First-principles data

BeMnS2 [#122], under 1.5 GPa | WC | harmonic mean of the directional hole effective masses 1.297 m_e | maximum spin magnetic moment on a single atom 3.787 μ_B
GeIBr2 [#12] | rev-vdW-DF2 | harmonic mean of the directional hole effective masses 2.416 m_e